DFT results

With HISS, we obtain for KHCl2 in R-3m an elastic stiffness c33 of 24.17 GPa, an elastic stiffness c44 of 1.41 GPa, an isotropic Poisson ratio (VRH) of 0.406, an isotropic aggregate V_P of 3.174 km/s, an isotropic aggregate V_S of 1.262 km/s and a Debye temperature from elastic constants of 135.5 K.
Calculations on hexagonal Ca3N2 in P63/mmc with r2SCAN yield an elastic stiffness c33 of 106.1 GPa, an elastic stiffness c44 of 42.92 GPa, an isotropic Poisson ratio (VRH) of 0.303, an isotropic aggregate V_P of 6.700 km/s, an isotropic aggregate V_S of 3.563 km/s and a Debye temperature from elastic constants of 443.3 K.
Calculations on hexagonal ScZrNi4Al2 in P-6m2 with HSEsol yield an elastic stiffness c33 of 211.4 GPa, an elastic stiffness c44 of 43.01 GPa, an isotropic Poisson ratio (VRH) of 0.353, an isotropic aggregate V_P of 5.867 km/s, an isotropic aggregate V_S of 2.799 km/s and a Debye temperature from elastic constants of 388.5 K.
Calculations on trigonal Sn2SiSSe5 in P3m1 with rVV10 yield an elastic stiffness c33 of 33.66 GPa, an elastic stiffness c44 of 9.39 GPa and an isotropic Poisson ratio (VRH) of 0.293.
With r2SCAN, we obtain for tetragonal InN in P42/mnm an elastic stiffness c33 of 244.4 GPa, an elastic stiffness c44 of 45.73 GPa, an isotropic Poisson ratio (VRH) of 0.337, an empirically estimated Vickers hardness of 7.165 GPa, an isotropic aggregate V_P of 5.435 km/s and an isotropic aggregate V_S of 2.694 km/s. As measured, InN (P63mc) has a Vickers hardness of 11.2 GPa.
Calculations on tetragonal AgNi2AlTe4 in I-42m with PBEsol yield an elastic stiffness c33 of 72.89 GPa, an elastic stiffness c44 of 13.84 GPa, an isotropic Poisson ratio (VRH) of 0.417, an isotropic aggregate V_P of 3.605 km/s, an isotropic aggregate V_S of 1.359 km/s and a Debye temperature from elastic constants of 155.5 K.
Calculations on rhombohedral Ru3Ir2Ni2 in R-3m with PBEsol yield an elastic stiffness c33 of 591.5 GPa, an elastic stiffness c44 of 149.8 GPa, an isotropic Poisson ratio (VRH) of 0.263, an isotropic aggregate V_P of 6.124 km/s, an isotropic aggregate V_S of 3.473 km/s and a Debye temperature from elastic constants of 490.4 K.
Calculations on trigonal NbV5 in P-3m1 with PBEsol yield an elastic stiffness c33 of 227.2 GPa, an elastic stiffness c44 of 57.58 GPa, an isotropic Poisson ratio (VRH) of 0.401, an isotropic aggregate V_P of 5.928 km/s, an isotropic aggregate V_S of 2.416 km/s and a Debye temperature from elastic constants of 339.9 K.
With HSE06, we obtain for trigonal Sc2CuAl3 in P3m1 (keeping the Sc2CuGa3 lattice) an elastic stiffness c33 of 133.1 GPa, an elastic stiffness c44 of 86.96 GPa, an isotropic Poisson ratio (VRH) of 0.208, an isotropic aggregate V_P of 7.255 km/s, an isotropic aggregate V_S of 4.407 km/s and a Debye temperature from elastic constants of 559.4 K.
With r2SCAN, we obtain for hexagonal MgPd3 in P63/mmc an elastic stiffness c33 of 223.6 GPa, an elastic stiffness c44 of 31.23 GPa, an isotropic Poisson ratio (VRH) of 0.403, an isotropic aggregate V_P of 4.388 km/s, an isotropic aggregate V_S of 1.768 km/s and a Debye temperature from elastic constants of 240.3 K.
With HSE06, we obtain for V7Sn in I4/mmm an elastic stiffness c33 of 302.0 GPa, an elastic stiffness c44 of 15.65 GPa, an isotropic Poisson ratio (VRH) of 0.400, an isotropic aggregate V_P of 5.982 km/s, an isotropic aggregate V_S of 2.443 km/s and a Debye temperature from elastic constants of 341.6 K.
With vdW-DF-C09, we obtain for trigonal RbLiHfF6 in P312 an elastic stiffness c33 of 31.19 GPa, an elastic stiffness c44 of 15.11 GPa, an isotropic Poisson ratio (VRH) of 0.323, an isotropic aggregate V_P of 3.230 km/s, an isotropic aggregate V_S of 1.651 km/s and a Debye temperature from elastic constants of 214.8 K.
Calculations on rhombohedral Sc4AuAg2Cd in R-3m with HSE06 yield an elastic stiffness c33 of 169.4 GPa, an elastic stiffness c44 of 35.28 GPa, an isotropic Poisson ratio (VRH) of 0.295, an isotropic aggregate V_P of 4.461 km/s, an isotropic aggregate V_S of 2.404 km/s and a Debye temperature from elastic constants of 292.2 K.
Calculations on hexagonal Sc6PtSe2 in P-62m with PBEsol yield an elastic stiffness c33 of 125.6 GPa, an elastic stiffness c44 of 61.81 GPa, an isotropic Poisson ratio (VRH) of 0.309, an isotropic aggregate V_P of 4.857 km/s, an isotropic aggregate V_S of 2.555 km/s and a Debye temperature from elastic constants of 315.9 K.
With r2SCAN, we obtain for tetragonal Sc4ZrZn5 in P4/mmm an elastic stiffness c33 of 123.1 GPa, an elastic stiffness c44 of 77.05 GPa, an isotropic Poisson ratio (VRH) of 0.260, an isotropic aggregate V_P of 5.353 km/s, an isotropic aggregate V_S of 3.048 km/s and a Debye temperature from elastic constants of 381.8 K.
With PBEsol, we obtain for rhombohedral Cd2InSbO6 in R3 (keeping the Mg2InSbO6 lattice) an elastic stiffness c33 of 269.1 GPa, an elastic stiffness c44 of 76.48 GPa, an isotropic Poisson ratio (VRH) of 0.389, an isotropic aggregate V_P of 6.556 km/s, an isotropic aggregate V_S of 2.796 km/s and a Debye temperature from elastic constants of 419.8 K.